| compound | symmetry | case | method | volume change (at 12% biaxial strain) [%] | volume change (at 14% biaxial strain) [%] | volume change (at 16% biaxial strain) [%] | volume change (at 18% biaxial strain) [%] | volume change (at 18.5% biaxial strain) [%] | volume change (at 19% biaxial strain) [%] |
|---|---|---|---|---|---|---|---|---|---|
| Si | Fd3̄m | (100) biaxial tension, equal in-plane strains, zero out-of-plane normal stress | DFT (r2SCAN) | 12.6 | 13.6 | 13.5 | 11.9 | 11.1 | 10.3 |